Simulation summary

FeIn2TeSe3 (space group P1)
functional: r2SCAN+rVV10
E_f: -0.49 eV per atom

orthorhombic O2SbSrTe (space group Cmcm)
functional: r²SCAN
magnitude of the Te spin magnetic moment with spin-orbit coupling: 0.00 Bohr magnetons